[PBE+U] SrCr3Fe4O12 (Im-3): formation energy per atom = -1.91 eV per atom
[DFT (LDA)] N2SiZn (R3m, rhombohedral) (remark: doubtful: it includes the strain energy of another functional's geometry): formation energy per atom = -0.79 eV per atom
[PW91] RuSi (R-3m, rhombohedral): formation energy per atom = -0.36 eV per atom; vs experiment: RuSi (phase not stated): formation enthalpy -84.5 kJ/mol (298 K)
[MACE-MPA-0+D3(BJ) (machine-learned potential)] Ge2HfO8Si (Cmmm, orthorhombic): formation energy per atom = -2.53 eV per atom
[PET-MAD-S 1.6 (machine-learned potential)] GaAl3Sb4 (gallium aluminum antimonide) (Pmm2, orthorhombic): formation energy per atom = 0.05 eV per atom
[PBE+D4] Al3As2P (C222, orthorhombic) (remark: doubtful: it includes the strain energy of another functional's geometry): formation energy per atom = -0.48 eV per atom
[WC] InP (indium phosphide) (I4/mcm, tetragonal): formation energy per atom = 0.21 eV per atom; vs experiment: InP (F-43m): formation enthalpy -88.7 kJ/mol (298 K)
[DFT-PBEsol] AlNbC2 (aluminum niobium carbide) (P63mc, hexagonal): formation energy per atom = 0.08 eV per atom
[DFT (r2SCAN)] Mg5Zn3S8 (magnesium zinc sulfide) (R3m, rhombohedral) (remark: doubtful: it includes the strain energy of another functional's geometry): formation energy per atom = -1.31 eV per atom
[DFT-PBE] ZrTiO4 (zirconium titanium oxide) (R-3m, rhombohedral): formation energy per atom = -3.04 eV per atom; vs experiment: ZrTiO4 (Pbcn): formation enthalpy -2024.1 kJ/mol (298 K)
[optB88-vdW] 2H-WSSe (P63mc): formation energy per atom = -0.78 eV per atom
[DFT (r2SCAN)] NaY2FeO6 (R-3): formation energy per atom = -2.66 eV per atom
[DFT-PBEsol] intermetallic Mn3CdZn2 (Cmmm, orthorhombic): formation energy per atom = 0.23 eV per atom
[PET-MAD-S 1.6 (machine-learned potential)] Bi2GeSeTe3 (R3m, rhombohedral) (remark: doubtful: it includes the strain energy of another functional's geometry): formation energy per atom = -0.22 eV per atom
[PET-OMat-S (machine-learned potential)] CNTaW (P4/mmm, tetragonal): formation energy per atom = -0.24 eV per atom
[DFT (r2SCAN)] Ge3Ni8Si5 (Pm, monoclinic): formation energy per atom = -0.38 eV per atom